First-principles data

Task: estimate the HSE06 result for substitutional hafnium on the gallium site (Hf_Ga) in α-gallia (R-3c) (charge +1).
Answer: interatomic separation r(Hf-O) for the 3 O atoms closest to Hf 1.99 Å, Hf–O bond-stretching force constant (3 nearest O neighbours) 12.2 eV/Å², distance from Hf to each of its 4th through 6th closest O neighbors 2.12 Å and Hf–O stretching force constant for the 4th to 6th nearest O atoms 5.0 eV/Å²

Q: What does HSE06 give for substitutional hafnium on the germanium site (Hf_Ge) in argutite (germanium oxide) (neutral)?
A: The interatomic separation r(Hf-O) for the 4 O atoms closest to Hf is 2.02 Å, the Hf–O bond-stretching force constant (4 nearest O neighbours) is 10.8 eV/Å², the distance from Hf to each of its 5th through 6th closest O neighbors is 2.02 Å and the Hf–O stretching force constant for the 5th to 6th nearest O atoms is 9.5 eV/Å².